{"compound": "BaSr23Ni24O72", "space_group": "Cm", "method": "r²SCAN+U", "E_f [eV atom⁻¹]": -1.9}
{"compound": "Mg₈Sn₈BiSb₁₅", "space_group": "C2, No. 5", "method": "HSEsol", "E_f [eV atom⁻¹]": -0.2}
{"compound": "RbCdHfF₇", "space_group": "Cmcm, No. 63", "method": "DFT (r2SCAN)", "E_f [eV atom⁻¹]": -3.5}
{"compound": "Hf₅ZrN₆", "space_group": "C2/m, No. 12", "method": "DFT (r2SCAN)", "E_f [eV atom⁻¹]": -1.9}